At the PBE level, Cr5CsTe2Se6 (C2/m, #12) shows a net magnetic moment of 1.07 μB/atom. At the r2SCAN+rVV10 level, BiPdCa (Pnma, #62) shows a net magnetic moment of 0.00 μB/atom. According to r2SCAN+rVV10, MnMgSi (P4/nmm, #129) has a net magnetic moment of 0.00 μB/atom. At the r2SCAN+rVV10 level, monocarboaluminate (Ca4Al2(CO3)(OH)12·5H2O) shows a net magnetic moment of 0.00 μB/atom. At the r2SCAN+rVV10 level, MoCoCl5 (P-1, #2) shows a net magnetic moment of 0.86 μB/atom. At the r2SCAN+D4 level, CH2NCl5 (P21/m, #11) shows a net magnetic moment of 0.00 μB/atom. At the r²SCAN level, LaLiSiO4 (I-4, #82) shows a net magnetic moment of 0.00 μB/atom. According to r²SCAN, KNaNi2F6 (Pmn21) has a net magnetic moment of 0.00 μB/atom.